Computed values

[r2SCAN] rhombohedral double perovskite CrO₆OsSr₂: net moment per magnetic atom from an unconstrained noncollinear calculation = 0.00 Bohr magnetons
[r2SCAN] TlCo2ScSe4 [P-3m1]: net moment per magnetic atom from an unconstrained noncollinear calculation = 0.00 Bohr magnetons
[r2SCAN] AsF₃Mn₂Sr [I4̄m2, no. 119]: net moment per magnetic atom from an unconstrained noncollinear calculation = 0.00 Bohr magnetons
[r2SCAN+U+rVV10] I₈K₂Mn₃ [R3̄m, no. 166]: net moment per magnetic atom from an unconstrained noncollinear calculation = 5.00 Bohr magnetons
[r2SCAN] Se₈TlV₅ [Cm, no. 8]: net moment per magnetic atom from an unconstrained noncollinear calculation = 2.00 Bohr magnetons
[r2SCAN] KMnRhS₃ [Cmcm, no. 63]: net moment per magnetic atom from an unconstrained noncollinear calculation = 0.00 Bohr magnetons
[r2SCAN] GaInNiS₄ [P3m1, no. 156]: net moment per magnetic atom from an unconstrained noncollinear calculation = 0.00 Bohr magnetons